DFT results

Formula & Space group & System & Method & CBM depth below vacuum [eV] \\
\hline
Ti2RhNiSb2 & R3m & (11-20) surface, 4.2 Å film & GGA-PBEsol & 4.20 \\